Calculated properties

bilayer of GaSe-type GaInTe2 (Te-In-Ga-Te from the bottom) on GaSe-type GaInTe2 (Te-Ga-In-Te from the bottom) in AbbA BaaB stacking, stacking listed bottom to top, anions in uppercase / optB86b-vdW (remark: not checked against measurements) / interlayer shear frequency ω$_{S}$ in the rigid-layer model: 11.6 cm⁻¹ / ω$_{LBM}$ (rigid layers): 21.7 cm⁻¹